Calculated properties

Q: What does r²SCANh give for triclinic NiGa16TiSn6O40 (P1)?
A: The formation energy is -1.95 eV/atom.

Q: What does r2SCAN give for orthorhombic LiTa2N3 (Pnma)?
A: The formation energy is -1.35 eV/atom.

Q: What does r²SCAN+rVV10 give for cubic Ba2BiMgO6 (Fm-3m)?
A: The formation energy is -2.26 eV/atom.

Task: estimate the r2SCAN result for monoclinic TiWO5 (Cc).
Answer: formation energy -2.65 eV/atom

Q: What does r2SCAN give for cubic Co2P (Fm-3m)?
A: The formation energy is -0.46 eV/atom.
In the lab, Co2P (Pnma) shows a formation enthalpy of -196 kJ/mol, or -0.677 eV/atom (298 K).

Task: estimate the r²SCAN+U result for cubic SrCo7F16 (Fm-3m).
Answer: formation energy -2.52 eV/atom

Q: What does r²SCAN+rVV10 give for monoclinic Pd2Te3S (Cm)?
A: The formation energy is -0.30 eV/atom.

Task: estimate the r2SCAN result for NaTi12B6N6S6 (P-62m).
Answer: formation energy -1.51 eV/atom